Calculated properties

SiCO4 (space group #3), neutral missing O atom (v_O) (site 2 of 6), 36 atoms/cell by DFT-PBEsol => displacement d_max of the most displaced host atom 0.451 angstrom